DFT results

Tb5BiTe5 (C2/m) / r2SCAN meta-GGA / plasma energy in r2SCAN 3.38 eV / resistivity at 300 K of a square wire 8 nm wide in r2SCAN 47.8 μΩ cm / phonon-limited resistivity at 77 K by Ziman's formula in r2SCAN 7.22 μΩ cm / Drude lifetime of the electrons at 300 K in r2SCAN 12.2 fs / rise of the phonon-limited resistivity with temperature at 300 K in r2SCAN 0.345 % per K / ratio of the highest to the lowest resistivity by direction in r2SCAN 1.40
ThZr4 (I4/m) / the bands' velocities (r2SCAN, with PBEsol's spin-orbit correction) / plasma energy in r2SCAN 3.58 eV
Nb₄AlC₃ MAX phase / r2SCAN meta-GGA / plasma energy in r2SCAN 3.06 eV / resistivity at 300 K of a square wire 8 nm wide in r2SCAN 53.2 μΩ cm / phonon-limited resistivity at 77 K by Ziman's formula in r2SCAN 4.05 μΩ cm / Drude lifetime of the electrons at 300 K in r2SCAN 12.3 fs / rise of the phonon-limited resistivity with temperature at 300 K in r2SCAN 0.425 % per K / ratio of the highest to the lowest resistivity by direction in r2SCAN 2.46
LaNi₄P₃ (P4/mmm) / r2SCAN meta-GGA / plasma energy in r2SCAN 4.37 eV / resistivity at 300 K of a square wire 8 nm wide in r2SCAN 40.4 μΩ cm / phonon-limited resistivity at 77 K by Ziman's formula in r2SCAN 6.91 μΩ cm / Drude lifetime of the electrons at 300 K in r2SCAN 6.2 fs / rise of the phonon-limited resistivity with temperature at 300 K in r2SCAN 0.364 % per K / ratio of the highest to the lowest resistivity by direction 2.21
AlZr₄N₃ (P6₃/mmc) / r2SCAN meta-GGA / plasma energy in r2SCAN 2.58 eV / resistivity at 300 K of a square wire 8 nm wide in r2SCAN 79.5 μΩ cm / phonon-limited resistivity at 77 K by Ziman's formula in r2SCAN 5.61 μΩ cm / Drude lifetime of the electrons at 300 K in r2SCAN 11.5 fs / rise of the phonon-limited resistivity with temperature at 300 K in r2SCAN 0.438 % per K / ratio of the highest to the lowest resistivity by direction in r2SCAN 1.15
HoPtIn (P-62m) / r2SCAN meta-GGA / plasma energy in r2SCAN 4.00 eV / resistivity at 300 K of a square wire 8 nm wide in r2SCAN 30.0 μΩ cm / phonon-limited resistivity at 77 K by Ziman's formula in r2SCAN 8.94 μΩ cm / Drude lifetime of the electrons at 300 K in r2SCAN 7.0 fs / rise of the phonon-limited resistivity with temperature at 300 K 0.345 % per K / ratio of the highest to the lowest resistivity by direction in r2SCAN 2.82
Mg₅Tl₃ (Cmmm) / the bands' velocities (r2SCAN, with PBEsol's spin-orbit correction) / plasma energy in r2SCAN 6.07 eV
Pt₇Cu (Fm-3m) / the bands' velocities (r2SCAN, with PBEsol's spin-orbit correction) / plasma energy in r2SCAN 6.12 eV
ZrTaN (P4/nmm) / r2SCAN meta-GGA / plasma energy in r2SCAN 5.27 eV / resistivity at 300 K of a square wire 8 nm wide in r2SCAN 31.3 μΩ cm / phonon-limited resistivity at 77 K by Ziman's formula in r2SCAN 2.37 μΩ cm / Drude lifetime of the electrons at 300 K in r2SCAN 8.6 fs / rise of the phonon-limited resistivity with temperature at 300 K in r2SCAN 0.409 % per K / ratio of the highest to the lowest resistivity by direction in r2SCAN 1.51
CaNiSi₂ (Cmcm) / r2SCAN meta-GGA / plasma energy in r2SCAN 5.04 eV / resistivity at 300 K of a square wire 8 nm wide in r2SCAN 25.3 μΩ cm / phonon-limited resistivity at 77 K by Ziman's formula in r2SCAN 2.51 μΩ cm / Drude lifetime of the electrons at 300 K in r2SCAN 10.2 fs / rise of the phonon-limited resistivity with temperature at 300 K in r2SCAN 0.380 % per K / ratio of the highest to the lowest resistivity by direction in r2SCAN 2.24
La2Ni4CuB4 (C2/m) / r2SCAN meta-GGA / plasma energy in r2SCAN 2.32 eV / resistivity at 300 K of a square wire 8 nm wide in r2SCAN 100.0 μΩ cm / phonon-limited resistivity at 77 K by Ziman's formula in r2SCAN 12.98 μΩ cm / Drude lifetime of the electrons at 300 K in r2SCAN 10.5 fs / rise of the phonon-limited resistivity with temperature at 300 K in r2SCAN 0.390 % per K / ratio of the highest to the lowest resistivity by direction 1.56
Na₃Pt₄Ge₄ (I-43m) / r2SCAN meta-GGA / plasma energy in r2SCAN 3.69 eV / resistivity at 300 K of a square wire 8 nm wide in r2SCAN 55.7 μΩ cm / phonon-limited resistivity at 77 K by Ziman's formula in r2SCAN 5.17 μΩ cm / Drude lifetime of the electrons at 300 K in r2SCAN 13.1 fs / rise of the phonon-limited resistivity with temperature at 300 K in r2SCAN 0.353 % per K / ratio of the highest to the lowest resistivity by direction in r2SCAN 1.00
Th₃Au (Cmcm) / the bands' velocities (r2SCAN, with PBEsol's spin-orbit correction) / plasma energy in r2SCAN 3.29 eV
Hf3ZrC4 (Pm-3m) / the bands' velocities (r2SCAN, with PBEsol's spin-orbit correction) / plasma energy in r2SCAN 3.18 eV
Sc6Ru5Ag (Immm) / r2SCAN meta-GGA / plasma energy in r2SCAN 5.29 eV / resistivity at 300 K of a square wire 8 nm wide in r2SCAN 16.5 μΩ cm / phonon-limited resistivity at 77 K by Ziman's formula in r2SCAN 1.21 μΩ cm / Drude lifetime of the electrons at 300 K 20.82 fs / rise of the phonon-limited resistivity with temperature at 300 K in r2SCAN 0.369 % per K / ratio of the highest to the lowest resistivity by direction in r2SCAN 1.13
Ni5SbTe2 (I4/mmm) / r2SCAN meta-GGA / plasma energy in r2SCAN 3.83 eV / resistivity at 300 K of a square wire 8 nm wide in r2SCAN 26.7 μΩ cm / phonon-limited resistivity at 77 K by Ziman's formula in r2SCAN 5.22 μΩ cm / Drude lifetime of the electrons at 300 K in r2SCAN 11.5 fs / rise of the phonon-limited resistivity with temperature at 300 K in r2SCAN 0.354 % per K / ratio of the highest to the lowest resistivity by direction in r2SCAN 10.98
La5Au2 (C2/c) / r2SCAN meta-GGA / plasma energy in r2SCAN 1.90 eV / resistivity at 300 K of a square wire 8 nm wide in r2SCAN 264.7 μΩ cm / phonon-limited resistivity at 77 K by Ziman's formula in r2SCAN 61.24 μΩ cm / Drude lifetime of the electrons at 300 K in r2SCAN 5.2 fs / rise of the phonon-limited resistivity with temperature at 300 K in r2SCAN 0.338 % per K / ratio of the highest to the lowest resistivity by direction in r2SCAN 1.23
Th4SiAs3 (P2/c) / r2SCAN meta-GGA / plasma energy in r2SCAN 4.00 eV / resistivity at 300 K of a square wire 8 nm wide in r2SCAN 43.8 μΩ cm / phonon-limited resistivity at 77 K by Ziman's formula 3.89 μΩ cm / Drude lifetime of the electrons at 300 K in r2SCAN 13.8 fs / rise of the phonon-limited resistivity with temperature at 300 K in r2SCAN 0.357 % per K / ratio of the highest to the lowest resistivity by direction in r2SCAN 1.32
Sc6OsSb2 (P-62m) / the bands' velocities (r2SCAN, with PBEsol's spin-orbit correction) / plasma energy in r2SCAN 1.98 eV
Sc₆O₅ (C2/m) / r2SCAN meta-GGA / plasma energy in r2SCAN 3.14 eV / resistivity at 300 K of a square wire 8 nm wide in r2SCAN 92.0 μΩ cm / phonon-limited resistivity at 77 K by Ziman's formula in r2SCAN 8.08 μΩ cm / Drude lifetime of the electrons at 300 K 5.81 fs / rise of the phonon-limited resistivity with temperature at 300 K in r2SCAN 0.406 % per K / ratio of the highest to the lowest resistivity by direction in r2SCAN 1.40
YIrAl (Pnma) / the bands' velocities (r2SCAN, with PBEsol's spin-orbit correction) / plasma energy in r2SCAN 3.01 eV
Ti₃WMo₂B₄ (Amm2) / r2SCAN meta-GGA / plasma energy in r2SCAN 3.95 eV / resistivity at 300 K of a square wire 8 nm wide in r2SCAN 16.2 μΩ cm / phonon-limited resistivity at 77 K by Ziman's formula in r2SCAN 0.98 μΩ cm / Drude lifetime of the electrons at 300 K in r2SCAN 19.1 fs / rise of the phonon-limited resistivity with temperature at 300 K 0.459 % per K / ratio of the highest to the lowest resistivity by direction in r2SCAN 2.65
Hf₄ZnN₂ (Cmcm) / r2SCAN meta-GGA / plasma energy in r2SCAN 3.61 eV / resistivity at 300 K of a square wire 8 nm wide in r2SCAN 26.5 μΩ cm / phonon-limited resistivity at 77 K by Ziman's formula in r2SCAN 3.97 μΩ cm / Drude lifetime of the electrons at 300 K in r2SCAN 13.8 fs / rise of the phonon-limited resistivity with temperature at 300 K 0.389 % per K / ratio of the highest to the lowest resistivity by direction in r2SCAN 2.15
LiMgPtSn (F-43m) / the bands' velocities (r2SCAN, with PBEsol's spin-orbit correction) / plasma energy in r2SCAN 6.29 eV